Task: estimate the LC-ωPBE-D3(BJ)/SMD//B3LYP-D4 with no outer waters result for the aqueous conversion of [In(C2H4NO2)(H2O)4]²⁺ (octahedral, singlet, ligand bound by 1 amine N and 1 carboxyl O) to [In(C2H5NO2)(OH)(H2O)4]²⁺ (octahedral, singlet, ligand bound by 1 carboxyl O, protonated at amine N) (balanced by liquid water; ligand, in any protonation state: glycinate) (remark: not checked against measurements).
Answer: standard Gibbs energy change (ΔG°, 25 °C) 20.4 kJ/mol

Task: estimate the ωB97M-V/SMD//B3LYP-D4 with no outer waters result for the aqueous conversion of [Mn(NH3)4(H2O)2]²⁺ (octahedral, sextet) to [Mn(NH3)4(H2O)]²⁺ (trigonal bipyramidal, sextet) (balanced by liquid water) (remark: not checked against measurements).
Answer: standard Gibbs energy change (ΔG°, 25 °C) 4.2 kJ/mol

Task: estimate the LC-ωPBE-D3(BJ)/SMD//B3LYP-D4 with no outer waters result for the aqueous conversion of [Cu(C2H3N3)(OH)] (linear, singlet, ligand bound by 1 ring N, protonated at ring N) to [Cu(C2H2N3)(H2O)] (linear, singlet, ligand bound by 1 ring N) (balanced by liquid water; ligand, in any protonation state: 1,2,4-triazole) (remark: not checked against measurements).
Answer: standard Gibbs energy change (ΔG°, 25 °C) 5.5 kJ/mol

Task: estimate the LC-ωPBE-D3(BJ)/SMD//B3LYP-D4 with no outer waters result for the aqueous conversion of [Cd(C3H2O4)(H2O)6] (distorted capped trigonal prismatic, singlet, ligand bound by 1 carboxyl O) to [Cd(C3H2O4)(H2O)5] (octahedral, singlet, ligand bound by 1 carboxyl O) (balanced by liquid water; ligand, in any protonation state: malonate) (remark: not checked against measurements).
Answer: standard Gibbs energy change (ΔG°, 25 °C) -16.4 kJ/mol

Task: estimate the ωB97M-V/SMD//B3LYP-D4 with no outer waters result for the aqueous conversion of [YCl(OH)(H2O)6]⁺ (dodecahedral, singlet) to [YCl(OH)(H2O)5]⁺ (pentagonal bipyramidal, singlet) (balanced by liquid water) (remark: not checked against measurements).
Answer: standard Gibbs energy change (ΔG°, 25 °C) 4.4 kJ/mol

Q: What does LC-ωPBE-D3(BJ)/SMD//B3LYP-D4 with no outer waters give for the aqueous conversion of [Ni(NH3)3(OH)(H2O)2]⁺ (octahedral, triplet) to [Ni(NH3)3(OH)(H2O)]⁺ (square pyramidal, triplet) (balanced by liquid water) (remark: not checked against measurements)?
A: The standard Gibbs energy change (ΔG°, 25 °C) is -4.0 kJ/mol.

Task: estimate the ωB97M-V/SMD//B3LYP-D4 with no outer waters result for the aqueous conversion of [Cu(N2H4)(H2O)2]⁺ (T-shaped, singlet, ligand bound by 1 amine N) to [Cu(N2H4)(H2O)]⁺ (linear, singlet, ligand bound by 1 amine N) (balanced by liquid water; ligand, in any protonation state: hydrazine) (remark: not checked against measurements).
Answer: standard Gibbs energy change (ΔG°, 25 °C) -6.9 kJ/mol

Task: estimate the PBE0-D3(BJ)/SMD//B3LYP-D4 with no outer waters result for the aqueous conversion of [WO2(C2H4NO2)(OH)(H2O)] (distorted octahedral, singlet, ligand bound by 1 O on N and 1 carbonyl O, protonated at amide N) to [WO2(C2H4NO2)(OH)] (trigonal bipyramidal, singlet, ligand bound by 1 O on N and 1 carbonyl O, protonated at amide N) (balanced by liquid water; ligand, in any protonation state: acetohydroxamate) (remark: not checked against measurements).
Answer: standard Gibbs energy change (ΔG°, 25 °C) 3.6 kJ/mol

Task: estimate the r2SCAN-D4/SMD//B3LYP-D4 with no outer waters result for the aqueous conversion of [Sn(OH)2(H2O)] (distorted trigonal pyramidal, singlet) to [Sn(OH)2(H2O)2] (seesaw, singlet) (balanced by liquid water) (remark: not checked against measurements).
Answer: standard Gibbs energy change (ΔG°, 25 °C) 8.7 kJ/mol

Task: estimate the ωB97M-V/SMD//B3LYP-D4 with no outer waters result for the aqueous conversion of [B(C3H3O4)(OH)2(H2O)] (tetrahedral, singlet, ligand bound by 1 carboxyl O, protonated at carboxyl O) to [B(C3H2O4)(OH)] (trigonal planar, singlet, ligand bound by 2 carboxyl O) (balanced by liquid water; ligand, in any protonation state: malonate) (remark: not checked against measurements).
Answer: standard Gibbs energy change (ΔG°, 25 °C) -11.1 kJ/mol

Task: estimate the LC-ωPBE-D3(BJ)/SMD//B3LYP-D4 with no outer waters result for the aqueous conversion of [In(HO2)(OH)(H2O)4]⁺ (octahedral, singlet, ligand bound by 1 O, protonated at O) to [In(H2O2)(OH)2(H2O)3]⁺ (octahedral, singlet, ligand bound by 1 OH, protonated at O and coordinated O) (balanced by liquid water; ligand, in any protonation state: peroxide) (remark: not checked against measurements).
Answer: standard Gibbs energy change (ΔG°, 25 °C) 8.2 kJ/mol

Task: estimate the r2SCAN-D4/SMD//B3LYP-D4 with no outer waters result for the aqueous conversion of [WO(O2)2(OH)2]²⁻ (distorted pentagonal bipyramidal, singlet, ligand bound by 4 O) to [WO2(O2)2]²⁻ (pentagonal pyramidal, singlet, ligand bound by 4 O) (balanced by liquid water; ligand, in any protonation state: peroxide) (remark: not checked against measurements).
Answer: standard Gibbs energy change (ΔG°, 25 °C) -5.0 kJ/mol